Calculated properties

Formula, Space group, Case, Theory, Result, expt.
monoclinic W2Al4Si, No. 10, -, r²SCAN, bulk modulus 175 GPa, -
NbVSb4, Cm, "double counting: fixed, bands: pbesol, kelvin: 600", PBEsol+DMFT at 600 K with a fixed double counting, "magnetic ions' share of the states at the poorer edge of the gap by DMFT, taken as 0 if there is no gap or a wide band sets it 0.00 %", -
monoclinic Cs2ErInBr4Cl2, No. 14, -, r2SCAN+rVV10, volume 37.2 Å³ per atom, -
monoclinic LaYIrO5, No. 12, spin polarization neglected, r²SCAN, formation energy -2.64 eV per atom, -
tetragonal CrAgIn8, No. 129, -, r²SCAN, density 7.56 g/cm³; cohesive energy 2.53 eV/atom; states at Fermi level 0.37 per eV per atom, -
orthorhombic Si4C2ON2, No. 62, -, the RPA on formation and cohesion (on r2SCAN's orbitals), formation energy by the RPA -1.04 eV per atom; cohesive energy by the RPA 5.93 eV per atom, -
orthorhombic LiY2O3, No. 65, -, r²SCAN, magnetic moment 0.00 μB per atom, -
orthorhombic MnFe3B3, No. 62, -, r²SCAN, formation energy -0.30 eV per atom, -
orthorhombic YTi2N2, No. 71, -, r²SCAN, density 5.13 g/cm³; cohesive energy 6.23 eV/atom; states at Fermi level 0.537 per eV per atom, -
orthorhombic ZnGa2O2, No. 58, -, HSE, calculated band gap 0.38 eV, -
Sr5O4, P-3m1, -, r²SCAN, largest atomic moment 0.07 μB; magnetisation 0.00 T; size of the spin polarisation at Fermi level 8 %; lead of parallel spins over the best other order 10 meV per magnetic atom, -
triclinic SbO2, No. 1, spin polarization neglected, r²SCAN, density 5.54 g/cm³; cohesive energy 4.14 eV/atom, "SbO2 (phase not stated): density 6.643 g/cm³ (powder, specific gravity, heated for 42 h), cohesive energy 4.1853 eV per atom (0 K)"